First-principles data

* gaseous GaCpMe2, name: (cyclopentadienyl)dimethylgallium: ωB97X-D3(BJ) Ga partial atomic charge (Hirshfeld) 0.48 e, net Hirshfeld charge on the C₅H₅ ligand -0.16 e, least positive Hirshfeld charge on one methyl ligand -0.17 e, most positive sum of stockholder (Hirshfeld) atomic charges over one methyl ligand -0.15 e
* near-interface dangling-bond defect on a Si atom bonded to two other Si atoms and one O, in Al-doped HfO2/SiO2 on (001) silicon, 0.5 Å into the Si from interface 4, the lower (001) face of Si against SiO2: DFT-HSE06 (remark: one site in one model; this method failed its lab check) +1/0 CTL with respect to the VBM of Si 0.27 eV, thermodynamic transition level (+1/0), energy below the conduction band minimum of Si 0.85 eV, (+1/0) charge transition level above the a-HfO2 VBM 3.83 eV, EC − Et (+1/0, a-HfO2) 1.72 eV, (+1/0) charge transition level above the a-SiO2 VBM 4.08 eV, EC − Et (+1/0, a-SiO2) 3.39 eV
* wet-etch step in which H3PO4 in water breaks the Sn-O bond of the SnO2 cluster model Sn(OH)3-OSn(OH)3, 3 further explicit waters, etchant at 1 mol/L, a path on which the metal first binds the new group: r2SCAN-D4/SMD//B3LYP-D4 (remark: this method missed its lab check; rough, as its top isn't a saddle; the metal has fewer neighbors than in many solids, so may react far more easily than its film; the metal may hold too few waters; ωB97M-V's barriers on metals are below measured ones; forms with a further bridge, which can be much lower, were left out) maximum Gibbs energy rise from the reactants or any minimum to a later transition state at 25 °C 41.6 kJ mol⁻¹, common logarithm of the transition-state theory (TST) rate per bond per second in 1 molar etchant at 25 °C 5.5
* Ru(dmbd)(CO)3 adsorbed on Ru(0001) precovered with 7.5 H per nm², 1.59 nm² cell, dmbd: 2,3-dimethylbutadiene: rev-vdW-DF2 (remark: this method missed its lab check on clean surfaces; a ligand is bound by another atom than usual) E_ads (negative if bound) -3.50 eV
* O-bound (ethylcyclopentadienyl)ruthenium fragment from the reaction of (EtCp)2Ru with surface O-H (byproduct EtCpH) on amorphous TiO2 having 4.1 OH per nm², reaction Ru(EtCp)* + H2 → RuH* + EtCpH, 1.46 nm² cell: r2SCAN+rVV10 (remark: one patch of a glass that a learned potential made; other bonds change too) length of the new Ru-H bond in the product 1.55 angstrom
* orthorhombic CaPtGe (space group Pnma, orthorhombic), r2SCAN structure, axes b < a < c: DFT-HSE06 ballistic conductance per unit area across the (001) plane 0.398 ×10¹⁵ S/m², ballistic conductance per unit area across the (100) plane 0.316 ×10¹⁵ S/m², ballistic conductance per unit area across the (010) plane 0.486 ×10¹⁵ S/m², ballistic conductance per unit area across the (110) plane 0.450 ×10¹⁵ S/m², ballistic conductance per unit area across the (101) plane 0.398 ×10¹⁵ S/m², ballistic conductance per unit area across the (011) plane 0.482 ×10¹⁵ S/m²
* Cl-terminated Si(100)-(2×1) (one Cl per dimer atom), C atom (in C3H6O; bonded to O and 2 C, and to Si of the surface) of reacted acetone (inserted into a surface Si-Si bond), coverage 0.85 per nm²: r2SCAN ΔSCF on r2SCAN+rVV10 geometries (remark: other products may be lower) C 1s binding energy (referenced to the vacuum level of the adsorbate-free surface, calibrated to one measured line) 291.10 eV
* amorphous mixed oxide of indium, gallium and zinc in the atomic proportions 2:2:1, In atom (with a share of the trapped electrons; neighbours O at 2.15, 2.19, 2.20 and 2.20 Å; nearest metal Ga at 2.57 Å; 2.91 Å from the defect) at interstitial H (charge -1; as a hydroxyl; nearest metals Ga at 2.3 Å, In at 2.7 Å, Ga at 2.9 Å, In at 2.9 Å and Ga at 2.9 Å): LAK on r2SCAN geometries (remark: such values missed their lab check, which had only other elements; a learned potential made the glass; metals trap two of the electrons, and in HSE06 such forms are almost never as stable as charge +1) ¹¹⁵In quadrupolar coupling constant C_Q 243 MHz, asymmetry ηQ of the quadrupole coupling tensor 0.84
* zinc-blende GaP (space group F-43m), Ru on Ga's site: DFT-HSE06 d_min(Ru–P), q = +1 2.26 angstrom, Ru off-site displacement, q = +1 0.07 angstrom, d_min(Ru–P), q = 0 2.27 angstrom, Ru off-site displacement, q = 0 0.07 angstrom, d_min(Ru–P), q = -1 2.25 angstrom, Ru off-site displacement, q = -1 0.25 angstrom
* polar o-phase of ZrO2 (Pca2₁), stress-free, single domain, axis 1 the long one and 3 along the polarization as counted from fluorite: DFT-r2SCAN (remark: not checked against measurements) e33 -1.48 C/m2, e31 -1.94 C/m2, e32 -1.91 C/m2, e15 -0.31 C/m2, e24 0.74 C/m2
* cleavage of the Si–N bond of the silicon nitride cluster model Si(NH2)3-NH2 by H2SO4 in aqueous solution, 3 further explicit waters, etchant at 1 mol/L, its parts already together, associative path: ωB97M-V/C-PCM//B3LYP-D4 (remark: this method missed its lab check; the change with temperature is unreliable; ωB97M-V's Si-N barriers are far below those from measured etch rates) lg(k/s⁻¹) per bond from Eyring theory at 80 °C and c(preassociated etchant) = 1 mol/L 7.5, lg(k/s⁻¹) per bond from Eyring theory at 160 °C and c(preassociated etchant) = 1 mol/L 8.9
* Pca2_1 Hf0.5Zr0.5O2 (111) slab in vacuum (3 cation layers), polar axis c, Hf and Zr in alternate planes, bare: PBEsol on r2SCAN+rVV10 geometries (remark: not checked against measurements; includes the effect of the field from its faces' net charge) slab energy in excess of the bulk crystal divided by the total area of both surfaces 1.284 J/m^2, total energy relative to the bulk m-phase (P21/c) 661.3 meV per cation